We ran PBEsol on the band of the O-H stretch of hydrogen-bonded OH bonded to Hf and Si (one mode per cell) at the reacting site before the step O-HfCl3* + H → O-HfCl2* + HCl (earlier: HfCl4 binds at O-H and loses Cl as HCl) on α-cristobalite SiO2(101) with 4.9 single silanols per nm² (1.6 nm² cell) (remark: not checked against measurements) and found that its IR intensity per cell with the field normal to the surface is 2.2 km/mol.